Calculated properties

We ran r2SCAN+rVV10 with HSE06 band edges on P63/mmc MgMoN2(0001) on Fd-3m ZnGa2O4(111) and found that its VBO (MgMoN₂ relative to ZnGa₂O₄) is 4.19 eV and its CBO (MgMoN₂ relative to ZnGa₂O₄) is 1.05 eV. When a bilayer with SnS on top of BiI₃ is calculated with r2SCAN+rVV10 with HSE06 band edges, the CBO (SnS relative to BiI₃) is 1.633 eV. We ran r2SCAN+rVV10 with HSE06 band edges on the I4₁/a SrMoO₄ (112)/R3̄m RbLuO₂ (101̄4) heterojunction and found that its VBO (SrMoO₄ relative to RbLuO₂) is -1.72 eV and its CBO (SrMoO₄ relative to RbLuO₂) is -1.71 eV. We ran r2SCAN+rVV10 on the Fe (110)–tugarinovite-structured MoO₂ (1̄01) interface and found that its interfacial cleavage energy is 2.78 J m-2, its Wad (capped at 2γ_metal) is 2.78 J m-2, its wetting angle θ is 91 degrees and its separation between the metal and substrate slabs is 1.34 Å.